When ScRuNiSi2 (I-4m2, no. 119) is calculated with r²SCAN+rVV10, the density of states within about 0.4 eV of the Fermi level is 0.430 states/eV per atom.